crystal; case; theory; remark; mean Br-Ti ICOHP (added Br bonded to 1 Ti) [eV]; mean Br-Ti bond order ICOBI (added Br bonded to 1 Ti)
initially bare rutile TiO₂(110) surface at HBr coverage of 5.2 nm⁻²; simulation cell with a 1.15 nm² cross-section parallel to the surface; r²SCAN+rVV10; "from a provisional projection; sensitive to the slab's thickness"; -2.43; 0.49